Computed values

## tantalum hemicarbide (space group No. 164), dissolved Y, rich limits set by the pure elements or spontaneous vacancies, ignoring other compounds
optB86b-vdW on r²SCAN geometries results
remark: the same calculation in r2SCAN missed its lab check
Q (V_Ta mechanism, equilibrium, Ta-rich, from the most stable site): 8.38 eV
equilibrium activation energy Q for diffusion via Ta vacancies in the C-rich limit, measured from its lowest-energy site: 7.38 eV

## tantalum mononitride (space group No. 189), dissolved La, rich limits set by the pure elements or spontaneous vacancies, ignoring other compounds
RPBE on r²SCAN geometries results
remark: the same calculation in r2SCAN missed its lab check; may not be converged with the cell's size; this route is in doubt
Q (V_Ta mechanism, equilibrium, Ta-rich, from the most stable site): 6.49 eV
equilibrium activation energy Q for diffusion via Ta vacancies in the N-rich limit, measured from its lowest-energy site: 4.52 eV

## Ta2N (space group P-31m), dissolved V, rich limits set by the pure elements or spontaneous vacancies, ignoring other compounds
RPBE on r²SCAN geometries results
remark: the same calculation in r2SCAN missed its lab check
Q (V_Ta mechanism, equilibrium, Ta-rich, from the most stable site): 5.47 eV
equilibrium activation energy Q for diffusion via Ta vacancies in the N-rich limit, measured from its lowest-energy site: 4.29 eV

## TaSi2 (space group P6222), dissolved Ir, rich limits set by the pure elements or spontaneous vacancies, ignoring other compounds
r2SCAN meta-GGA results
remark: this method missed its lab check; this route is in doubt
Q (V_Ta mechanism, equilibrium, Ta-rich, from the most stable site): 10.11 eV
equilibrium activation energy Q for diffusion via Ta vacancies in the Si-rich limit, measured from its lowest-energy site: 7.59 eV